{"formula": "Ti3SiC2", "sg": "P63/mmc", "case": "Na migration by the vacancy mechanism, on Si's site, paired with a vacancy of Si", "xc": "r2SCAN", "Bader charge of Na (at the transition state) [e]": 0.67, "magnetic moment of Na (at the transition state) [μB]": 0.1, "relaxation volume (at the transition state) [Å³]": 10.5, "shortest Na-Ti distance (at the transition state) [Å]": 2.78, "shortest Na-Si distance (at the transition state) [Å]": 2.96, "shortest Na-C distance (at the transition state) [Å]": 3.58}
{"formula": "substitutional Na on the Zr site in amorphous Cu50Zr50", "case": "mean of the per-site values", "xc": "r2SCAN", "remark": "a learned potential made the glass", "Bader charge of Na [e]": 0.73, "Bader volume of Na [Å³]": 7.9, "magnetic moment of Na [μB]": 0, "distance from Na to its nearest atom [Å]": 2.72}